Calculations on a surface Rh atom (bonded to 9 Rh, and to C and Ga of the adsorbate; 0.2 Å above the adsorbate-free surface's top heavy atom) beside reacted GaMe3 (split into CH3Ga (on Rh) and 2 × CH3 (on Rh)) on bare Rh(111) (coverage 1.01 per nm²) with r²SCAN on r²SCAN+rVV10 geometries (remark: other products may be lower) yield a Bader charge of Rh (ground state) of -0.03 e and a Bader charge of Rh (with the core hole, counting its charge) of -0.13 e.